DFT results

elemental silicon, interstitial carbon atom (C$_\text{i}$), charge -1, Cs symmetry, local vibrational mode: the 2nd highest of 2 / r2SCAN / harmonic frequency: 861 1/cm / harmonic vibrational frequency (64-site supercell, single k-point): 852 1/cm / harmonic wavenumber ν̃ with the defect's carbon-12 atom replaced by carbon-13: 836 1/cm / harmonic wavenumber for ²⁸Si → ³⁰Si substitution at a site 1.76 Å from the C atom of the defect: 856 1/cm
alpha-cristobalite SiO$_2$ (101) surface carrying 4.9 × 10¹⁴ OCH$_3$/cm², band of the umbrella of CH3 bonded to O (mixed with the antisymmetric deformation of CH3 bonded to O; 8 modes per cell), lateral cell size 1.6 nm² / r2SCAN+rVV10 (remark: such values missed their lab check in r2SCAN+rVV10) / harmonic freq. (intensity-weighted avg.): 1472 1/cm / harmonic frequency with H replaced by D: 1112 1/cm
bare AlN(10-10), band of the Mo-N stretch of N bonded to two Al and Mo (one mode per cell) at the reacting site after the step MoO2Cl2 → MoO2Cl* + Cl*, lateral cell size 0.9 nm² / rev-vdW-DF2 (remark: the product may have lower forms) / harmonic vibrational frequency: 883 1/cm
(0001)-oriented β-Si$_3$N$_4$ with 6.0 NH$_2$ and 6.0 NH surface species per nm², band of the wag of NH2 bonded to two Si (one mode per cell) at the reacting site after the step N-MoCl4* + NH3 → N-MoCl3(NH2)* + HCl (earlier: MoCl5 binds at N-H and loses Cl as HCl; one surface proton had also moved), lateral cell size 1.5 nm² / r2SCAN+rVV10 (remark: such values missed their lab check in r2SCAN+rVV10; the product may have lower forms) / harmonic vibrational frequency: 1256 1/cm / harmonic frequency with H replaced by D: 972 1/cm